Computed values

single-layer SnS with the SnS structure, initialized with a polar distortion and relaxed
functional: r2SCAN+rVV10
remark: not checked against measurements
length of the shortest Sn–S bond at the 5-coordinated Sn site: 2.57 Å
max d(Sn-S) for CN(Sn) = 5: 3.29 Å